Task: estimate the hybrid DFT (HSE06) result for the nickel interstitial neighboring substitutional boron (Ni_i–B_Si) in elemental silicon (lowest-energy structure taken separately for each charge).
Answer: trace of the relaxation volume tensor for q = -1, E_F at the VBM -14.8 Å3, charge-state -1 relaxation volume, Fermi level pinned to the conduction band edge -11.9 Å3, ∂E^f/∂ε_biax, (001) plane, tensile ε > 0, q = -1, E_F = VBM 114 meV/%, strain sensitivity of the defect formation energy under [110] uniaxial tensile stress, signed minimum over orientations (q = -1, Fermi level at VBM) 51 meV/% and max ∂E_form/∂ε for [110] uniaxial stress, tension positive, maximum taken over orientations, charge state q = -1, ε_F = VBM 56 meV/%

Q: What does DFT (r2SCAN) give for substitutional Zn on Al sites at the (112)[1-10] symmetric tilt grain boundary of θ-phase CuAl2 (solute at its minimum-energy site, area per solute 0.83 nm²)?
A: The solute-to-nearest-Cu distance for the Zn solute is 2.48 angstrom, the solute-to-nearest-Al distance for the Zn solute is 2.68 angstrom, the Bader charge of solute Zn is -0.43 e and the zinc solute atomic volume from Voronoi analysis is 14.6 Å3.

Q: What does rev-vdW-DF2 give for *CH3CHCHCH2 → *CH2CHCHCH2 + *H over Rh(211) (remark: not checked against measurements)?
A: The energy change of the surface reaction, each species adsorbed on its own is -0.36 eV.

Task: estimate the rev-vdW-DF2 result for Cl diffusion into the Ru(0001) surface (1.7 Cl atoms/nm², from its most stable site on the surface to that 2.15 to 4.3 Å deep) (remark: not checked against measurements; rough, as the saddle is mainly a motion of other atoms; the saddle leads to a state with a displaced host atom).
Answer: kinetic prefactor (300 °C) 1.1e+12 s⁻¹

Task: estimate the hybrid DFT (HSE06) result for a zinc divacancy (VZn–VZn) in indium gallium zinc oxide [P2/m, no. 10] (Ga and Zn ordered in rows, charge -1, spin 1/2, about C1 symmetry, nucleus: Ga with 4 O at 1.83 to 1.88 Å, 3.96 Å from the atom with the most spin) (remark: the isotropic part lacks core polarization).
Answer: gallium-69 contact hyperfine constant 0.49 MHz and Ga-69 dipolar hyperfine constant A_dip (A∥ = A_iso + 2A_dip) 0.50 MHz

Q: What does rev-vdW-DF2 give for the surface step IrF* + H* → Ir* + HF* on the Ir(211) surface (remark: this method missed its lab check; the saddle is only one stage's, and another may be higher; DFT didn't follow the whole path)?
A: The activation barrier from reactants adsorbed at infinite separation is 1.29 eV.

Task: estimate the transition-state theory on ωB97M-V//r2SCAN+rVV10 result for the reaction O-H* + HfCp(NMe2)3 → O-Hf(C5H5)(NMe2)2* + HNMe2 (HfCp(NMe2)3 = (cyclopentadienyl)tris(dimethylamido)hafnium) at a full inhibitor layer of bis(dimethylamino)dimethylsilane (bound by SiMe2(NMe2)2 + H* → SiC4H12N* + C2H7N; 1.7 per nm²), less one molecule per cell, on amorphous HfO2 surface with an OH density of 6.7 nm⁻² (cell footprint 1.19 nm², gas pressure set to 10 Pa) (remark: not checked against measurements; from a constrained structure, not a true saddle; one patch of a glass that a learned potential made; with estimated vibrations).
Answer: log10 of the site-normalised net rate (s⁻¹) at 150 °C, parallel reactions not considered 2.7, log10 of the site-normalised net rate (s⁻¹) at 250 °C, parallel reactions not considered 2.8 and log10 of the site-normalised net rate (s⁻¹) at 350 °C, parallel reactions not considered 1.3

Task: estimate the DD-RSH-CAM + a hydrogenic model with r2SCAN's band mass result for a germanium-on-antimony substitution (GeSb) in indium monoantimonide (remark: an unsure finite-size correction; spin-orbit coupling matters here, and is left out; this method missed its lab check).
Answer: E(0/-) - E_VBM 0.02 eV and E_CBM - E(0/-) 0.42 eV
As measured, InSb (F-43m) has a defect level above the valence band of 9.25 meV (for Ge, acceptor, Sb site, far-infrared absorption).

Task: estimate the optB88-vdW on rev-vdW-DF2 geometries result for an ordered monolayer of the thiol C11H22S (R-SH → RS* + ½ H2, R = undec-10-enyl) on clean Mo(110) (remark: this kind of calculation missed its lab check).
Answer: packing density with the lowest energy per molecule among 3.58, 4.09 and 4.77 3.58 molecules/nm²

Task: estimate the scalar-relativistic r2SCAN result for a pair of neutral Ar and Cu atoms in vacuum (lowest-energy state found, ratio of the interatomic potential to the unscreened nuclear repulsion) (remark: not checked against measurements).
Answer: screening function Φ(R = 0.5 Å) 0.0668, screening function Φ(R = 0.6 Å) 0.0434, screening function Φ(R = 0.7 Å) 0.0279, screening function Φ(R = 0.8 Å) 0.0186, screening function Φ(R = 0.9 Å) 0.0130 and screening function Φ(R = 1 Å) 0.00922

Q: What does r2SCAN+rVV10 give for layered hexagonal (held flat) AlN with Cr on 16.7% of the cation sites (stress-free, one quasi-random Al40Cr8N48 cell) (remark: not checked against measurements; an electronic state is unsure)?
A: The E − E_wz is 92.8 meV per formula unit.

Q: What does PBE0-D3(BJ)//ωB97X-D3(BJ) give for the SiClBrI + H⁻ channel of DEA to gaseous SiHClBrI (remark: not checked against measurements)?
A: The thermodynamic threshold energy at 0 K is 2.91 eV.